First-principles data

ZrV3Mo2N6 (P3m1), Cr substituting for Mo (site 1 of 2), 16.7% Cr / HSEsol / electronic density of states near the Fermi level (within about 0.4 eV): 0.358 states/eV per atom
Al8CuRu3 (C2/m, monoclinic) / vdW-DF-C09 / electronic density of states near the Fermi level (within about 0.4 eV): 0.254 states/eV per atom
MAX-phase GaTi2N, W replacing Ga (W_Ga), 1 in 8 / optPBE-vdW / electronic density of states near the Fermi level (within about 0.4 eV): 0.484 states/eV per atom
AlMoTaTi (P4mm, tetragonal), Hf replacing Ta (Hf_Ta), 1 in 8 / PBEsol / electronic density of states near the Fermi level (within about 0.4 eV): 0.575 states/eV per atom
Hf3Si (Pm-3n, cubic), Zr replacing Hf (Zr_Hf), 1 in 24 / r2SCAN / electronic density of states near the Fermi level (within about 0.4 eV): 1.022 states/eV per atom
inverse Heusler Mn2CoGe (F-43m), neutral Mn-on-Ge antisite, 32-atom cell / AM05 (remark: doubtful) / electronic density of states near the Fermi level (within about 0.4 eV): 0.814 states/eV per atom / spin polarization near E_F: 56.98 % / total magnetic moment per cell: 27.12 Bohr magnetons / largest single-site spin moment (m_max): 3.031 Bohr magnetons
Mg5RhCu4 (P4/mmm), Ag substituting for Mg (site 2 of 3), 1 in 20 / N12 / electronic density of states near the Fermi level (within about 0.4 eV): 0.310 states/eV per atom
6R-TaS2, I replacing S (I_S) (site 4 of 4), 1 in 16 / r2SCAN+D3(BJ) / electronic density of states near the Fermi level (within about 0.4 eV): 0.528 states/eV per atom
Mo3Si4 (I4/mmm, tetragonal), neutral Si on the Mo site (Si_Mo) (14-fold site), 35-atom cell / mTASK / electronic density of states near the Fermi level (within about 0.4 eV): 0.226 states/eV per atom
Sn2Zn (Fm-3m, cubic) / vdW-DF-cx (remark: doubtful) / electronic density of states near the Fermi level (within about 0.4 eV): 0.314 states/eV per atom
Au6Cu5 (Immm), Cd substituting for Au (next to 5 Au and 6 Cu), 1 in 18 / LDA / electronic density of states near the Fermi level (within about 0.4 eV): 0.288 states/eV per atom
fcc Ag, substitutional Nb atom (Nb_Ag), 1 in 27 / r2SCAN (remark: doubtful) / electronic density of states near the Fermi level (within about 0.4 eV): 0.437 states/eV per atom
SnHf3N2 (P6_3/mmc, hexagonal) / HSE06 / electronic density of states near the Fermi level (within about 0.4 eV): 0.228 states/eV per atom
MgRhPdGa (F-43m) / HISS / electronic density of states near the Fermi level (within about 0.4 eV): 0.297 states/eV per atom
SnTlTi6C2 (Fm-3m, cubic) / MGGAC / electronic density of states near the Fermi level (within about 0.4 eV): 0.852 states/eV per atom
NiCoRu (I4mm, tetragonal), Cu replacing Ni (Cu_Ni), 1 in 9 / HSE06 (remark: doubtful: the result may owe much to the strain of another method's geometry) / electronic density of states near the Fermi level (within about 0.4 eV): 0.438 states/eV per atom / spin polarization near E_F: -7.66 % / total magnetic moment per cell: 37.58 Bohr magnetons / largest single-site spin moment (m_max): 2.114 Bohr magnetons
Cr3Si-type Nb3Si, Au replacing Si (Au_Si), 1 in 8 / PBEsol / electronic density of states near the Fermi level (within about 0.4 eV): 1.019 states/eV per atom
Hf8C3N2 (C2/m, monoclinic), neutral Hf-site vacancy (V_Hf) (next to 2 C and 1 N), 26-atom cell / HSE06 / electronic density of states near the Fermi level (within about 0.4 eV): 0.273 states/eV per atom
Ti5Mo3 (Pmm2), neutral B interstitial, 32-atom cell / vdW-DF3-opt1 / electronic density of states near the Fermi level (within about 0.4 eV): 1.328 states/eV per atom
AuCu3Zn4 (P4/mmm), neutral Cu-on-Au antisite, 32-atom cell / r2SCAN+SOC / electronic density of states near the Fermi level (within about 0.4 eV): 0.248 states/eV per atom
Ga4Ni3RuY2 (P-4m2, tetragonal) / SG4 / electronic density of states near the Fermi level (within about 0.4 eV): 0.597 states/eV per atom
Ti3Mo2Ni (P4/mmm) / PBEsol / electronic density of states near the Fermi level (within about 0.4 eV): 1.066 states/eV per atom / modulus of rigidity (Hill average): 37.43 GPa / Hill-averaged Young's modulus: 105.0 GPa / single-crystal elastic constant C11: 247.4 GPa / single-crystal elastic constant C12: 162.9 GPa / single-crystal elastic constant C13: 128.7 GPa
SnPd4Mn2Sb (R-3m, rhombohedral), Bi replacing Sb (Bi_Sb), 1 in 4 / PBEsol / electronic density of states near the Fermi level (within about 0.4 eV): 0.477 states/eV per atom / spin polarization near E_F: -15.49 % / total magnetic moment per cell: 33.83 Bohr magnetons / largest single-site spin moment (m_max): 4.020 Bohr magnetons
FeMo4Ta5 (P4/mmm, tetragonal), neutral Fe-site vacancy (V_Fe), 40-atom cell / r2SCAN+rVV10 / electronic density of states near the Fermi level (within about 0.4 eV): 0.706 states/eV per atom / spin polarization near E_F: 0.88 % / largest single-site spin moment (m_max): 1.815 Bohr magnetons
ordered NbW0.5Mo0.5Se4 (P1, triclinic), neutral Nb-site vacancy (V_Nb) (site 1 of 2), 24-atom cell / r2SCAN (remark: doubtful: the cells may differ in a second way, such as a distortion that only some of them made, so their differences needn't come from the stated change) / electronic density of states near the Fermi level (within about 0.4 eV): 0.397 states/eV per atom
CsCl-type RuSi (Pm-3m), Pb substituting for Ru, 6.25% Pb / PBEsol / electronic density of states near the Fermi level (within about 0.4 eV): 0.331 states/eV per atom
Zr5TaCoGa2 (Ama2), far pair / r2SCAN+SOC / electronic density of states near the Fermi level (within about 0.4 eV): 0.946 states/eV per atom
La3CaSe4 (Pm-3m, cubic), neutral La on the Ca site (La_Ca), 32-atom cell / HISS / electronic density of states near the Fermi level (within about 0.4 eV): 0.422 states/eV per atom
W3Mo2GeSi9 (Fmm2) / r2SCAN+rVV10 / electronic density of states near the Fermi level (within about 0.4 eV): 0.104 states/eV per atom
Sn3SbBi3 (P-1, triclinic), Al replacing Sn (Al_Sn) (site 2 of 3), 16.7% Al / r2SCAN / electronic density of states near the Fermi level (within about 0.4 eV): 0.498 states/eV per atom
HfZrTi3N5 (I4mm), C substituting for N (next to 1 Hf, 4 Ti and 1 Zr), 4% C / r2SCAN / electronic density of states near the Fermi level (within about 0.4 eV): 0.396 states/eV per atom
Ta2Zr3C5 (C2/m, monoclinic) / optB88-vdW / electronic density of states near the Fermi level (within about 0.4 eV): 0.263 states/eV per atom